Relaxed structures from a DFT study of Zn at the coincidence interface of Ir(111) with Si-terminated 3C-SiC(111)

They can include metastable forms and reference structures, such as a clean host or a free molecule. Learned potentials proposed many of the starting structures, and made any amorphous part.

A slab (C36Ir72Si36Zn, net moment 0.9 μB), relaxed in r2SCAN with the first 30 atoms held:
145
Lattice="8.1561 4.7089 0 -8.1561 4.7089 0 0 0 34.1" pbc="T T F"
Si -2.704 1.57 14.015
Si -0.006 3.127 14.015
Si -2.704 4.686 14.015
Si 2.734 4.686 14.015
Si -5.423 6.279 14.015
Si 0.014 6.279 14.015
Si -2.725 7.836 14.015
Si 2.713 7.836 14.015
Si 0.015 9.395 14.015
C -1.805 3.128 14.529
C 3.633 3.128 14.529
C 0.914 7.837 14.529
C 0.914 1.558 14.646
C -4.523 4.697 14.616
C 0.914 4.697 14.616
C 6.351 4.697 14.616
C -1.805 6.267 14.646
C 3.633 6.267 14.646
Ir -0.451 0.755 16.574
Ir -4.536 3.142 16.574
Ir -1.805 3.128 16.617
Ir 0.901 3.142 16.574
Ir 3.633 3.128 16.617
Ir -5.864 5.487 16.574
Ir -3.17 5.464 16.574
Ir -0.426 5.486 16.574
Ir 2.267 5.464 16.574
Ir 5.011 5.486 16.574
Ir 0.914 7.837 16.617
Ir -1.818 7.851 16.574
Zn -0.883 1.591 4.644
Si -0.016 0.034 6.379
Si -2.661 1.56 6.38
Si -0.005 3.106 6.395
Si 2.687 1.572 6.516
Si -2.678 4.666 6.515
Si 2.712 4.688 6.485
Si 0.001 6.252 6.484
Si -2.695 7.861 6.522
Si 2.722 7.831 6.811
C 3.64 6.271 7.029
C 0.911 7.846 7.024
C 0.911 1.561 7.13
C -1.801 3.124 7.129
C 3.632 3.13 7.075
C -4.526 4.694 7.054
C 0.907 4.691 7.059
C 6.352 4.699 7.128
C -1.808 6.265 7.079
Si 0.907 1.563 8.992
Si -1.797 3.123 8.988
Si 3.625 3.133 8.984
Si -4.523 4.698 9.019
Si 0.907 4.688 8.971
Si 6.356 4.706 8.986
Si -1.799 6.262 8.989
Si 3.641 6.264 8.997
Si 0.906 7.843 8.993
C -0.9 1.56 9.615
C -3.614 3.127 9.605
C 1.822 3.131 9.601
C -6.339 4.695 9.604
C -0.898 4.696 9.602
C 4.536 4.695 9.596
C -3.619 6.272 9.59
C 1.817 6.268 9.584
C -0.896 7.835 9.595
Si -0.899 1.56 11.502
Si -3.616 3.126 11.505
Si 1.821 3.132 11.498
Si -6.338 4.694 11.504
Si -0.896 4.697 11.498
Si 4.535 4.699 11.498
Si -3.619 6.268 11.499
Si 1.818 6.267 11.495
Si -0.893 7.835 11.498
C 0.018 3.127 12.108
C -2.715 4.708 12.104
C 2.722 4.709 12.107
C -5.436 6.26 12.104
C 0.003 6.259 12.107
C 5.438 6.258 12.108
C -2.701 7.836 12.098
C 2.735 7.834 12.107
C 0.003 9.415 12.108
Ir -4.526 4.696 18.726
Ir 0.911 4.696 18.726
Ir 6.348 4.696 18.726
Ir -3.174 2.333 18.791
Ir -0.434 2.338 18.792
Ir 2.263 2.333 18.791
Ir -7.248 4.709 18.792
Ir -1.811 4.71 18.791
Ir 3.626 4.71 18.791
Ir -3.153 7.047 18.792
Ir -0.455 7.042 18.791
Ir 2.285 7.047 18.792
Ir -1.805 1.557 20.985
Ir 0.914 1.557 21.019
Ir -5.88 3.913 20.984
Ir -3.165 3.913 20.985
Ir -0.443 3.913 20.984
Ir 2.273 3.913 20.985
Ir 4.994 3.913 20.984
Ir -4.523 6.266 20.985
Ir -1.805 6.266 21.019
Ir 0.914 6.266 20.985
Ir 3.633 6.266 21.019
Ir -0.446 8.622 20.985
Ir -0.447 0.774 23.223
Ir -4.521 3.128 23.223
Ir -1.804 3.127 23.227
Ir 0.916 3.128 23.223
Ir 3.633 3.127 23.227
Ir -5.883 5.48 23.223
Ir -3.166 5.483 23.223
Ir -0.445 5.48 23.223
Ir 2.272 5.483 23.223
Ir 4.992 5.48 23.223
Ir -1.802 7.837 23.223
Ir 0.914 7.836 23.227
Ir -3.163 2.343 25.433
Ir -0.445 2.343 25.433
Ir 2.275 2.342 25.433
Ir -7.242 4.697 25.433
Ir -4.523 4.697 25.428
Ir -1.804 4.697 25.433
Ir 0.915 4.697 25.428
Ir 3.633 4.697 25.433
Ir 6.352 4.697 25.428
Ir -3.163 7.052 25.433
Ir -0.444 7.051 25.433
Ir 2.274 7.052 25.433
Ir -1.805 1.557 27.603
Ir 0.915 1.558 27.603
Ir -5.88 3.912 27.602
Ir -3.163 3.913 27.602
Ir -0.443 3.912 27.602
Ir 2.274 3.913 27.602
Ir 4.994 3.912 27.602
Ir -4.523 6.266 27.603
Ir -1.804 6.267 27.604
Ir 0.914 6.266 27.603
Ir 3.634 6.267 27.604
Ir -0.444 8.622 27.602
